Simulation summary

| compound | symmetry | case | lab value | theory | result |
|---|---|---|---|---|---|
| ScSnS3 | P3112 | - | - | r²SCAN | calculated density 3.56 g/cm3; energy relative to competing phases 52 meV/atom; crystal binding energy relative to isolated atoms 4.52 eV atom⁻¹ |
| dinickel trioxide (Ni$_{2}$O$_{3}$) | R$\bar{3}$c | - | Ni2O3 (phase not stated): density = 4.84 g/cm³ | r²SCAN | calculated density 6.17 g/cm3; crystal binding energy relative to isolated atoms 4.63 eV atom⁻¹; DOS at the Fermi level 0.32 per eV per atom |
| LiRu7Rh4 | P-6m2 | no spin | - | r²SCAN | calculated density 11.47 g/cm3; crystal binding energy relative to isolated atoms 5.63 eV atom⁻¹; DOS at the Fermi level 0.834 per eV per atom |
| V$_{2}$NbO$_{7}$ | Pa$\bar{3}$ | - | - | r²SCAN | calculated density 3.05 g/cm3; energy relative to competing phases 34 meV/atom; crystal binding energy relative to isolated atoms 6.23 eV atom⁻¹; DOS at the Fermi level 0.36 per eV per atom |
| NiAg$_{2}$O$_{3}$ | Cm | - | - | r²SCAN | calculated density 7.47 g/cm3; energy relative to competing phases 95 meV/atom; crystal binding energy relative to isolated atoms 3.63 eV atom⁻¹ |
| BaSr3SnSeS4 | P1 | - | - | r²SCAN+rVV10 | calculated density 4.20 g/cm3; energy relative to competing phases 59 meV/atom; crystal binding energy relative to isolated atoms 4.69 eV atom⁻¹ |
| titanium dinitride (TiN$_{2}$) | P$\bar{6}$m2 | - | - | r²SCAN | calculated density 4.31 g/cm3; energy relative to competing phases 528 meV/atom; crystal binding energy relative to isolated atoms 5.56 eV atom⁻¹; DOS at the Fermi level 0.32 per eV per atom |
| Ti3MnFe8Ga4 | P4mm | - | - | r²SCAN | calculated density 7.41 g/cm3; energy relative to competing phases 107 meV/atom; crystal binding energy relative to isolated atoms 4.27 eV atom⁻¹; DOS at the Fermi level 0.53 per eV per atom |
| Ga$_{2}$AgSi$_{2}$As$_{5}$ | C2 | - | - | r²SCAN | calculated density 5.02 g/cm3; energy relative to competing phases 45 meV/atom; crystal binding energy relative to isolated atoms 3.42 eV atom⁻¹ |
| Cr$_{4}$MgCu$_{2}$S$_{8}$ | R$\bar{3}$m | - | - | r²SCAN | calculated density 4.06 g/cm3; energy relative to competing phases 19 meV/atom; crystal binding energy relative to isolated atoms 4.11 eV atom⁻¹ |
| Ga$_{2}$GeSi$_{5}$As$_{2}$ | R$\bar{3}$m | - | - | GGA-PBEsol | calculated density 3.90 g/cm3; energy relative to competing phases 41 meV/atom; DOS at the Fermi level 0.00 per eV per atom |
| Zr$_{3}$B$_{3}$N | R$\bar{3}$m | - | - | r²SCAN | calculated density 6.43 g/cm3; crystal binding energy relative to isolated atoms 7.00 eV atom⁻¹; DOS at the Fermi level 0.282 per eV per atom |
| ReMo$_{3}$K$_{2}$O$_{12}$ | Fmmm | - | - | r²SCAN | calculated density 5.44 g/cm3; energy relative to competing phases 54 meV/atom; crystal binding energy relative to isolated atoms 5.40 eV atom⁻¹; DOS at the Fermi level 0.19 per eV per atom |
| Sn$_{4}$TiS$_{6}$ | Cc | - | - | r²SCAN+rVV10 | calculated density 4.00 g/cm3; crystal binding energy relative to isolated atoms 4.04 eV atom⁻¹ |
| MnMgS$_{2}$ | P$\bar{4}$m2 | - | - | r²SCAN | calculated density 2.70 g/cm3; energy relative to competing phases 21 meV/atom; crystal binding energy relative to isolated atoms 4.09 eV atom⁻¹ |
| CoNiBe6 | Fm-3m | - | - | r²SCAN | calculated density 4.27 g/cm3; energy relative to competing phases 51 meV/atom; crystal binding energy relative to isolated atoms 4.23 eV atom⁻¹; DOS at the Fermi level 0.39 per eV per atom |
| HgBiO$_{2}$Cl | Pnma | - | - | r²SCAN+rVV10 | calculated density 7.71 g/cm3; energy relative to competing phases 57 meV/atom; crystal binding energy relative to isolated atoms 3.08 eV atom⁻¹ |
| Ga$_{4}$CuNi | P4/mmm | - | - | r²SCAN | calculated density 7.25 g/cm3; energy relative to competing phases 13 meV/atom; crystal binding energy relative to isolated atoms 3.53 eV atom⁻¹; DOS at the Fermi level 0.31 per eV per atom |
| ZnCaO$_{2}$ | Cmc2$_{1}$ | - | - | r²SCAN | calculated density 4.67 g/cm3; crystal binding energy relative to isolated atoms 4.67 eV atom⁻¹ |
| Be$_{2}$PtPd | Fm$\bar{3}$m | - | - | r²SCAN | calculated density 11.81 g/cm3; energy relative to competing phases -8 meV/atom; crystal binding energy relative to isolated atoms 5.03 eV atom⁻¹; DOS at the Fermi level 0.33 per eV per atom |
| Lu$_{2}$CN | P4/mmm | - | - | r²SCAN | calculated density 11.28 g/cm3; energy relative to competing phases 155 meV/atom; crystal binding energy relative to isolated atoms 6.40 eV atom⁻¹; DOS at the Fermi level 0.41 per eV per atom |
| PaRuGe | Pnma | - | - | r²SCAN | calculated density 12.07 g/cm3; energy relative to competing phases 28 meV/atom; crystal binding energy relative to isolated atoms 6.18 eV atom⁻¹; DOS at the Fermi level 0.57 per eV per atom |
| AlBeB | F$\bar{4}$3m | - | - | r²SCAN+rVV10 | calculated density 2.57 g/cm3; energy relative to competing phases -31 meV/atom; crystal binding energy relative to isolated atoms 4.73 eV atom⁻¹; DOS at the Fermi level 0.02 per eV per atom |
| FeCaB$_{4}$ | Pbam | - | - | r²SCAN | calculated density 4.09 g/cm3; energy relative to competing phases 48 meV/atom; crystal binding energy relative to isolated atoms 5.60 eV atom⁻¹; DOS at the Fermi level 0.02 per eV per atom |